Calculated properties

* Ta3Mn7FeAl (P3m1): r2SCAN bulk modulus 133 GPa
* Cs2AgU2S6 (C2/m, no. 12): r²SCAN+rVV10 mean Bader basin volume (Cs) 36.9 Å³, mean Bader basin volume (Ag) 20.6 Å³, mean Bader basin volume (U) 18.8 Å³, mean Bader basin volume (S) 31.0 Å³
* Fe3Co (Cmme, no. 67): r2SCAN electrons per atom (filled shells, Fe 3d) 6.8, band centre from the Fermi level (filled shells, Fe 3d) -2.43 eV, electrons per atom (filled shells, Co 3d) 7.7, band centre from the Fermi level (filled shells, Co 3d) -3.18 eV
* Ba3SrY8Cu4O20 (Pm): r²SCAN+U energy above hull 9 meV/atom, density 6.06 g/cm³
* Mg8PdBi2 (C2/m): r2SCAN states at Fermi level with spin-orbit coupling 0.28 per eV per atom
* ZnWO4 (P2/c): GW (G₀W₀@r²SCAN) computed least direct gap 4.58 eV, quasiparticle weight at valence top 0.76, quasiparticle weight at conduction bottom 0.80, computed band gap with spin-orbit coupling 4.57 eV, computed least direct gap with spin-orbit coupling 4.57 eV
* cobalt disulfide (Pnma, no. 62): r2SCAN electron mass (along c) 1.0 m_e, electron mass (along a) 1.3 m_e, electron mass (along b) 1.9 m_e
* CaAs2 (P21/m, no. 11): r2SCAN shear modulus 32.5 GPa, Young's modulus 80.3 GPa, Poisson ratio 0.24, density 4.55 g/cm³, hydrostatic bulk modulus 49.1 GPa, universal anisotropy index 0.48
* Nb2V4W5 (P-1, no. 2): r2SCAN interband ε2 (0.5 eV) 107, interband ε2 (0.75 eV) 54, interband ε2 (1 eV) 35, interband ε2 (1.25 eV) 29, interband ε2 (1.5 eV) 28, interband ε2 (2 eV) 25
* tripotassium phosphate (Pnma, no. 62): r2SCAN formation energy -2.39 eV/atom [experiment: formation enthalpy = -1950.2 kJ/mol (298.15 K)]
* wolframite-type manganese molybdate: r²SCAN+U elastic constant (C46) -23.9 GPa
* Ce3WN6 (Cmc21, no. 36): r2SCAN computed least direct gap with spin-orbit coupling 1.39 eV
* YRh6Ga5 (Cmmm, no. 65): r2SCAN permittivity at 633 nm (ε1) 5.6, permittivity at 633 nm (ε2) 17
* Rh2ZrSn (I4/mmm, no. 139): r2SCAN interband ε2 (3 eV) 16, interband ε2 (5 eV) 14
* HfFeC (P-62m, no. 189): r2SCAN magnetic moment 0.12 μB/atom
* SrCuRuO6 (C2, no. 5): r²SCAN+U electrons per atom (filled shells, Cu 3d) 9.0, band centre from the valence band top (filled shells, Cu 3d) -4.32 eV, electrons per atom (filled shells, Ru 4d) 5.2, band centre from the valence band top (filled shells, Ru 4d) -5.66 eV, electrons per atom (filled shells, O 2p) 4.8, band centre from the valence band top (filled shells, O 2p) -3.10 eV
* BaMo6Se8 Chevrel phase: r2SCAN quadrupole coupling size (Mo) 1.69 MHz, highest NQR line (Mo) 0.481 MHz
* La2Mn3Cu9P7 (P-6, no. 174): r2SCAN mean interband ε2 from 800 to 2500 nm 15
* Hf2ZrMn (P4/mmm): r2SCAN interband ε2 (3 eV) 12, interband ε2 (5 eV) 8.7
* Ti2MoGe (P4/mmm, no. 123): r2SCAN mean Bader charge (Ti) 1.13 e, mean Bader charge (Mo) -0.89 e, mean Bader charge (Ge) -1.38 e
* MgZrCo (Cmcm, no. 63): r2SCAN states at the Fermi level per eV per atom of its element (Zr 4d) 0.76, states at the Fermi level per eV per atom of its element (Co 3d) 0.51
* SrBi2ZrO6 (R3, no. 146): r2SCAN volume 15.9 Å³/atom
* Ni12Zn3Al (P4/mmm, no. 123): r2SCAN resistivity times mean free path along worst axis 12.6 ×10⁻¹⁶ Ω m², spin polarisation of current 21 %
* LaNb6Sn6 (P6/mmm, no. 191): r2SCAN wavelength (dip in reflectance) 480 nm, reflectance (dip in reflectance) 45 %
* Ti2NbAs2 (P4/mbm): r2SCAN elastic constant (C11) 215 GPa, elastic constant (C12) 157 GPa, elastic constant (C13) 104 GPa, elastic constant (C33) 225 GPa, elastic constant (C44) 85.6 GPa, elastic constant (C66) 90.4 GPa
* K2LiCuCl6 (P21/c): r²SCAN with spin–orbit coupling valence spin splitting 0.00 meV, valence spin splitting coefficient α 0.00 eV Å, conduction spin splitting 0.00 meV, conduction spin splitting coefficient α 0.00 eV Å
* Cu4Ga3 (R-3): r2SCAN states at the Fermi level per eV per atom of its element (Cu 3d) 0.094, states at the Fermi level per eV per atom of its element (Ga 4s) 0.16, states at the Fermi level per eV per atom of its element (Ga 4p) 0.25
* Sr2CaMg5 (I4/mmm, no. 139): r2SCAN unscreened plasma energy of free electrons 4.34 eV, least unscreened plasma energy over polarisations 4.13 eV, lowest plasmon 9.62 eV, plasmonic quality −ε1/ε2 at 633 nm 0.86, sunlight absorbed by an opaque piece 29 %, daylight through a 10 nm film 36 %
* Pd5GeSb (P4/mmm, no. 123): r2SCAN resistivity times mean free path along worst axis 17.3 ×10⁻¹⁶ Ω m²
* K2CuAsBr6 (Fm-3m, no. 225): r²SCAN+rVV10 energy above hull 39 meV/atom, cohesive energy 2.82 eV/atom, density 4.05 g/cm³
* Sc2SeS (R-3m, no. 166): r2SCAN electrons per atom (filled shells, Sc 3d) 2.0, band centre from the Fermi level (filled shells, Sc 3d) -3.38 eV, electrons per atom (filled shells, Se 4p) 4.8, band centre from the Fermi level (filled shells, Se 4p) -4.83 eV, electrons per atom (filled shells, S 3p) 4.7, band centre from the Fermi level (filled shells, S 3p) -5.89 eV
* Co3Ni (P21/m, no. 11): r2SCAN computed band gap 0.00 eV